First-principles data

formula, symmetry, system, functional, remark, result
bcc niobium (001), -, slab thickness = 8.2 Å, r2SCAN+SOC, doubtful, density of states within about 0.2 eV of the Fermi level 0.825 states/eV per atom
dicalcium nitride (11-20), "R-3m, #166", slab thickness = 8.9 Å, DFT-PBE, -, theoretical band gap 0.0 eV
HfPtS₄, -, freestanding sheet, DFT-HSE06, -, theoretical band gap 1.7 eV
Cs₃RbBr₂I₂, "R-3m, #166", -, DFT-PBE, doubtful: it includes the strain energy of another functional's geometry, energy of formation -1.8 eV per atom
Ni₃CuAuAg₃Sn₄, "P2/m, #10", -, PW91, doubtful: it includes the strain energy of another functional's geometry, energy of formation 0.0 eV per atom
AlB₃N₄ (11-20), "P3m1, #156", slab thickness = 4.1 Å, DFT-PBE, -, mean distance to the nearest neighbour 1.527 Å; distance between the film's outermost nuclei 3.167 Å; shortest distance between two atoms 1.424 Å
Co₅Pd₂, "C2/m, #12", -, DFT (LDA), -, density of states within about 0.4 eV of the Fermi level 1.178 states/eV per atom; spin polarisation near the Fermi level -60.39 %; largest spin moment on one atom 1.724 μB
LaSeBr, "Pnma, #62", -, DFT-PBE, -, hole mass (harmonic mean over directions) 0.594 m_e; shear modulus (Hill average) 17.04 GPa; Young's modulus (Hill average) 44.15 GPa
CsKAgSbCl6, F-43m, -, DFT-r2SCAN, -, hole mass (harmonic mean over directions) 0.401 m_e; highest zone-centre vibration of the computed cell 276.4 cm⁻¹
TiVGe₄, "F222, #22", -, SevenNet-0 (machine-learned potential), -, volume 15 Å³ per atom
Bi₃Sb₃Se₃TeS₅, -, freestanding sheet, DFT (LDA), doubtful, electron affinity 5.1 eV
ZnTe, -, "(10-10) film, about 11 Å thick, with Se for the outermost Te", HSE06@PBE, -, theoretical smallest direct gap 2.196 eV
AuCuSn2, Imm2, "(010) surface, 10.7 Å film", DFT-PBE, -, surface energy 0.9 J/m²
cubic cadmium telluride (110), -, slab thickness = 11.7 Å, DFT-PBE, -, surface energy 0.2 J/m²
TaAl, R-3m, "(11-20) surface, 5.8 Å film", DFT-PBE, -, mean distance to the nearest neighbour 2.747 Å; distance between the film's outermost nuclei 4.160 Å; shortest distance between two atoms 2.711 Å
K2PtF6, P-3m1, "(10-10) surface, 10.2 Å film", PET-MAD-S 1.6 (machine-learned potential), -, surface energy 0.3 J/m²
CaCo₂P₂ (100), "I4/mmm, #139", slab thickness = 3.9 Å, DFT-PBE, -, work function 4.5 eV
CaBe₂Ge₂ (100), "P4/nmm, #129", slab thickness = 7.9 Å, WC, -, work function 3.9 eV
potassium hexafluorobismuthate, "Ia-3, #206", "K-site Cs, on 1 of 4 sublattice sites", PBEsol+D3(BJ), doubtful: it includes the strain energy of another functional's geometry, substitution energy -0.1 eV
SnGe3C4, Pm, -, DFT-PBE, -, lattice constant a 5.786 Å; lattice constant b 3.335 Å; lattice constant c 6.009 Å
NiP₂SnSe₆, "C2, #5", "freestanding sheet, 1L", DFT-PBEsol, -, largest spin moment on one atom 1.090 μB
In₂AlPSb₂, "Cm, #8", -, PET-OMAD-S (machine-learned potential), -, bulk modulus 51 GPa
W3Mo2Si10, Fmmm, "(001) surface, 11.4 Å film", DFT-PBE, -, work function 4.3 eV
ordered W₀.₅Mo₀.₅Se₂, "Pmma, #51", "freestanding sheet, 1L", rev-vdW-DF2, -, electron affinity 3.9 eV